Simulation summary

- Si(100)-(2×1):Cl surface (one Cl per dimer atom) after substitution of F for Cl at 0.8 sites/nm², recoil ejection of F from the surface, PKA: F with 1 F–Si bond to the surface, depth from topmost atom: 0.44 Å, E$_{PKA}$ = 6.88 eV, direction: outward normal, cell: 1.18 nm², temperature: 0 K, one trajectory: r2SCAN molecular dynamics net potential-energy increase ΔE$_p$ after 6.75 fs 1.64 eV, net potential-energy increase ΔE$_p$ after 14.91 fs 3.34 eV, net potential-energy increase ΔE$_p$ after 25.34 fs 4.57 eV, net potential-energy increase ΔE$_p$ after 36.36 fs 5.31 eV, net potential-energy increase ΔE$_p$ after 52.53 fs 5.77 eV
- amorphous InGaZnO4 of low density (4.75 g/cm³), O atom (neighbours Ga at 1.92 Å (which has 4 O), In at 2.04 Å (5 O), In at 2.08 Å (4 O); 2.49 Å from the defect) at an O vacancy holding one H (charge -1; as H on metal; the missing O was bonded to 1 In, 1 Ga and 2 Zn; nearest metals Zn at 1.7 Å, Ga at 2.0 Å, Zn at 2.3 Å, In at 2.5 Å and Zn at 3.2 Å): r2SCAN meta-GGA (remark: such values missed their lab check; a learned potential made the glass; it may ionize in a larger cell; metals trap two of the electrons, and in HSE06 such forms are almost never as stable as charge +1) ¹⁷O quadrupolar coupling constant C_Q 5.32 MHz, EFG asymmetry parameter η 0.19
- alpha-quartz SiO2 [P3221], S on O's site next to interstitial O, charge 0, C1 symmetry: r2SCAN meta-GGA O-Si bond distance at the defect site 1.631 Å, net μ$_{spin}$ 0 μ_B
- Ge–Sn bond cleavage in GeH$_2$(OH)-SnH$_3$ (a cluster model of GeSn) by F⁻ in aqueous solution, adduct-free direct pathway, 1 M etchant, 3 added explicit waters: B3LYP-D4/C-PCM (remark: this method missed its lab check) free energy rise between the two structures that determine the ωB97M-V barrier (25 °C) 138.1 kJ/mol
- anatase polymorph of TiO$_2$ with 1 Sr and 2 Ta incorporated substitutionally at Ti sites for every 8 formula units, most favorable arrangement found, P1 symmetry, no external stress: r2SCAN+rVV10 (remark: not checked against measurements) normalized projection of the VBM onto O atoms 0.94, normalized projection of the VBM onto Ti atoms 0.05, normalized projection of the CBM onto Ti atoms 0.93
- gaseous SiMe3(iBu): PBE0-D3(BJ) minimum Si-C distance from the central atom to a ligand 1.877 Å, longest Si-C bond length, centre to ligand 1.888 Å, q$_{IAO}$ of the central Si 1.17 e, Q$_{Bader}$ of the central Si 2.84 e
- amorphous Al$_2$O$_3$ surface bearing 7.2 OH groups per nm², reaction MoF6 → MoF5* + F* at a full inhibitor layer of ethanol (bound by EtOH + OH* → C2H5O* + H2O; 5.4 per nm²), 1.11 nm² supercell: r2SCAN+rVV10 (remark: not checked against measurements; one patch of a glass that a learned potential made; the slab has a lower form) transition-state energy relative to the separated reactants 0.18 eV, activation barrier relative to the adsorbed state 0.93 eV, ΔE$_{TS}$, inhibited minus uninhibited surface, each at its best site 1.98 eV, ΔE$_{rxn}$ (separated reactants → adsorbed products) -0.21 eV
- gaseous LaCl3, name: lanthanum trichloride: ωB97M-V//ωB97X-D3(BJ) proportion of La 5d character in the extra electron's orbital in the optimised anion structure 47 %, proportion of La 6s character in the extra electron's orbital in the optimised anion structure 42 %, fraction of the relaxed anion's excess-electron orbital outside the occupied free-atom shells 10 %, RMS radius of the excess-electron orbital in the relaxed anion 2.3 Å
- a-GaZnO (Ga:Zn = 2:1), O atom (bonded to 1 Ga and 2 Zn; 3.22 Å from the defect) at an O vacancy holding one H (charge -1; as H on metal; the missing O was bonded to 2 Ga and 1 Zn; nearest metals Ga at 1.4 Å, Zn at 1.5 Å, Ga at 2.1 Å, Zn at 3.1 Å and Ga at 3.3 Å): LAK on r2SCAN geometries (remark: such values missed their lab check; a learned potential made the glass; metals trap two of the electrons, and in HSE06 such forms are almost never as stable as charge +1) ¹⁷O quadrupolar coupling constant C_Q 5.08 MHz
- CuAl$_2$ [I4/mcm, tetragonal], substitutional Pt impurity at the Al site: RPBE (remark: not checked against measurements) relative formation energy of Pt (most stable site = 0) under extreme Cu-rich conditions, at which a native defect forms at no energy cost 0.46 eV, relative formation energy of Pt (most stable site = 0) under extreme Al-rich conditions, at which a native defect forms at no energy cost 1.60 eV, formation energy relative to the most stable Pt site, at the midpoint of the chemical potential range 1.03 eV
- gas-phase reaction HfCpCl3 + Si(OOH)(OSiH3)3 → Hf(OOSi(OSiH3)3)CpCl2 + HCl, second reactant: a molecular model of a hydroperoxide; surface modeled: silica: ωB97M-V//ωB97X-D3(BJ) (remark: not checked against measurements; another of the model's groups binds in the highest saddle, which may lie too low) singlet TS enthalpy relative to isolated reactants (T = 298 K) -20.0 kJ/mol
- clean molybdenum (110) surface, ordered monolayer of the thiol C12H26S (R-SH → RS* + ½ H2, R = dodecyl), molecular coverage 4.77 nm⁻², 1 per periodic cell: BEEF-vdW on rev-vdW-DF2 geometries (remark: this kind of calculation missed its lab check; such changes were mostly too negative) work-function modification Δϕ due to the coating -1.86 eV